GeSb2Se2Te2, sheet, uniaxial strain ε_xx = +1.5%, x ∥ shortest lattice vector by WC (remark: doubtful) -> electron affinity 5.30 eV
t-tellurium by LDA -> bulk modulus 41 GPa [measured: bulk modulus = 24 GPa]
Fe2PtNi9 [P4/mmm], +2% uniaxial strain along [100] by EAM (force field) -> volume 11.2 Å³ per atom
K3MoBr6 [Fm-3m] by PW91 -> theoretical band gap 1.51 eV